Task: estimate the BEEF-vdW result for MgSc2SiO6 [R-3].
Answer: calculated energy gap 4.56 eV

Q: What does HSE give for VCoGa2 [P4/mmm]?
A: The calculated energy gap is 0.00 eV.

Q: What does r2SCAN+rVV10 give for ZrTi3Cu4 [P4mm]?
A: The calculated energy gap is 0.00 eV.

Q: What does BEEF-vdW give for PbZn3TeSe3 [Pm]?
A: The calculated energy gap is 0.99 eV.